Simulation summary

HSE run on near-interface V_Ga at Al2SiO5/GaN(0001), 6.1 Å into the GaN from interface 1, the Ga face, (0001), of GaN against Al2SiO5, at a site bonded to 4 N (remark: one site in one model; this method missed its lab check) finished: -1/-2 trap level above the valence band edge of amorphous Al2SiO5 = 2.63 eV, (-1/-2) charge transition level below the CBM of amorphous Al2SiO5 = 3.09 eV, energy of the -2/-3 transition level relative to the valence-band edge of GaN = 2.27 eV, trap depth below the GaN conduction band edge, -2/-3 transition = 0.94 eV, -2/-3 trap level above the valence band edge of amorphous Al2SiO5 = 3.05 eV, (-2/-3) charge transition level below the CBM of amorphous Al2SiO5 = 2.66 eV